{"formula": "PbTi₂SnO₆", "sg": "P4/mmm", "case": "under 3 GPa", "xc": "SevenNet-l3i5 (machine-learned potential)", "V/N [A^3/atom]": 12.3}
{"formula": "RbCuCrN₂", "sg": "P-4m2", "xc": "DFT-PBEsol", "calculated band gap [eV]": 0.00}